Computed values

1T-Nb2CS2, nanosheet, 1 monolayer; DFT-LDA; formation enthalpy: -1.0 eV/atom
InGa5Te6 [Cm]; DFT-LDA (remark: doubtful: it includes the strain energy of another functional's geometry); formation enthalpy: -0.3 eV/atom
InGa2Se3 [Cm]; DFT-LDA (remark: doubtful: it includes the strain energy of another functional's geometry); formation enthalpy: -0.5 eV/atom
Rb4ClF3 [Pm-3m]; PBE+D3; formation enthalpy: -2.7 eV/atom
TiVMo6N8 [P-3m1]; DFT (r2SCAN) (remark: doubtful: it includes the strain energy of another functional's geometry); formation enthalpy: -0.8 eV/atom
ordered W0.5Mo0.5Te2 [Pmn21]; PET-OMAD-S (machine-learned potential) (remark: doubtful: it includes the strain energy of another functional's geometry); formation enthalpy: -0.2 eV/atom
PbSiGe2 [P3m1]; PET-OMat-S (machine-learned potential); formation enthalpy: 0.3 eV/atom
BaSiN2 [Cmce]; DFT (PBE); formation enthalpy: -1.1 eV/atom